At the MS0 level, La substituting for Ba in Ba4Ca5 [I4/mmm] (1 in 12) (remark: doubtful: it includes the strain energy of another functional's geometry) shows an energy of substitution of 0.59 eV. At the r2SCAN level, nitrogen-site sulfur in Sc4Ge2N [I4/mmm, no. 139] (1 of 5 replaced) shows an energy of substitution of 2.36 eV. According to WC, cadmium-site mercury (site 1 of 3) in Cd3SbBr3 [Pm, no. 6] (1 of 12 replaced) (remark: doubtful: it includes the strain energy of another functional's geometry) has an energy of substitution of 0.33 eV. At the PET-MAD-S 1.6 (machine-learned potential) level, S substituting for Se (6-fold site) in Sc6ZrSe8 [I4/mmm] (1 in 16) shows an energy of substitution of -0.65 eV. According to PET-OMat-S (machine-learned potential), Rh substituting for Pb in pyrite-type PbO2 [Pa-3] (1 in 8) has an energy of substitution of 0.66 eV. At the r2SCAN level, I substituting for S (6-fold site) in Nb6SnS8 [P-3] (1 in 16) shows an energy of substitution of 3.60 eV. According to r2SCAN+D4, sulfur-site selenium (3-fold site) in stibnite (antimony(III) sulfide) (1 of 24 replaced) (remark: doubtful: it includes the strain energy of another functional's geometry) has an energy of substitution of 0.18 eV. According to PET-MAD-S 1.6 (machine-learned potential), gold-site iridium in A15 AuTa3 [Pm-3n, no. 223] (1 of 8 replaced) has an energy of substitution of -1.36 eV. According to HSE06, Sn substituting for In (next to 2 As and 2 Sb) in In3Al3As4Sb2 [Cm] (1 in 9) (remark: doubtful: it includes the strain energy of another functional's geometry) has an energy of substitution of 1.25 eV. According to PBEsol, ruthenium-site iridium in CuNiRu [P3m1, no. 156] (1 of 9 replaced) has an energy of substitution of -0.39 eV. According to r2SCAN+SOC, iridium-site ruthenium in ZnIrTaMg [F-43m, no. 216] (1 of 8 replaced) has an energy of substitution of 0.97 eV. According to PBEsol, zirconium-site sodium (site 1 of 2) in NbZr2Hf2N5 [C2, no. 5] (1 of 6 replaced) has an energy of substitution of 2.15 eV.